Simulation summary

1. CuCrZrS4 (Cm): r²SCAN shifted to the HSE06 gap calculated absorption onset energy minus bandgap 0.32 eV, photon energy at which the direct absorption coefficient reaches 10 μm⁻¹ 1.90 eV, α_dir(589 nm) 15 per μm, theoretical maximum power conversion efficiency of a 0.5 μm thick solar cell from direct absorption 22.0 %